Computed values

* Cr2NiRh in P4/mmm: r²SCAN Im ε_inter at ħω = 0.5 eV 65, Im ε_inter at ħω = 0.75 eV 58, Im ε_inter at ħω = 1 eV 42, Im ε_inter at ħω = 1.25 eV 48, Im ε_inter at ħω = 1.5 eV 28, Im ε_inter at ħω = 2 eV 25
* Cr4GaCuTe8 in F-43m: HSE calculated electronic band gap 0.00 eV
* NaYZnCl6 in P-31c: HSE calculated electronic band gap 5.95 eV
* RbN2H6Cl in Ibam: r2SCAN+rVV10 energy spacing of the two uppermost valence bands 0.28 eV
* Pt2Pd3Rh in P4/mmm: r²SCAN (remark: metallic, and in good metals electrons carry most of the heat) K/G 2.93, longitudinal sound velocity vL 4.53 km s⁻¹, speed of sound (transverse waves) 2.19 km s⁻¹, mean sound speed 2.47 km s⁻¹, Debye temp. 298 K, minimum phonon thermal conductivity 0.82 W/m·K
* BaAgS5 in C2/c: r2SCAN+rVV10 silver electric field gradient (Vzz) -19.0 ×10²¹ V/m², Ag quadrupolar asymmetry parameter ηQ 0.20, barium electric field gradient (Vzz) -4.50 ×10²¹ V/m², Ba quadrupolar asymmetry parameter ηQ 0.96, magnitude of the Ba quadrupole coupling constant 25.7 MHz, Ba NQR frequency ν_NQR (highest line) 14.7 MHz
* K3LiHg2F9 in P-3m1: r²SCAN magnetization M 0.07 μB per atom
* Sn3RhLa3Ge2 in P-62m: r²SCAN real part ε1 of the complex permittivity for 633 nm light 4.2, imaginary part of the dielectric constant at a wavelength of 633 nm 18